DFT results

[DFT-HSE06] Mo-site Fe in free-standing 2H-MoTe2 single layer (remark: such sites, shapes and spins missed their lab check): distance from the Fe atom to its nearest neighbour, Te (charge -2) = 2.58 Å, Bader charge of the Fe atom (charge -2) = 0.55 e
[PBE0-D3(BJ)/SMD//B3LYP-D4] aqueous cleavage of the Ge-Si bond of Ge(OSiH3)3-SiH3 (a cluster model of SiGe under its native oxide) by HF, 3 further explicit waters, etchant at 1 mol/L, an alternative to the lowest path found, associative path (remark: this method missed its lab check; ωB97M-V's barriers for Ge and SiGe are far above those from measured etch rates): Gibbs energy barrier at 25 °C (largest rise from the reactants or any minimum reached first) = 195.7 kJ/mol